Calculated properties

Calculations on a rhenium dopant on an aluminum site (ReAl) (4-fold site) in θ-alumina (6.25% Re) with hybrid DFT (HSE06) yield a calculated largest eigenvalue gap in the neighborhood of the Fermi level of 3.087 eV, a calculated electronic gap between occupied and empty levels of 3.087 eV, a total spin moment m_s of the cell of 2 Bohr magnetons and a largest atomic spin magnetic moment of 1.096 Bohr magnetons. As measured, undoped Al2O3 (θ, C2/m) has a band gap of 7.4 eV. Calculations on a zinc dopant on a silver site (ZnAg) in AgC2N2H4S [P-1, triclinic] (1 in 6) with hybrid DFT (HSE06) yield a calculated largest eigenvalue gap in the neighborhood of the Fermi level of 2.542 eV, a calculated electronic gap between occupied and empty levels of 1.184 eV, a total spin moment m_s of the cell of 1 Bohr magnetons and a largest atomic spin magnetic moment of 0.155 Bohr magnetons.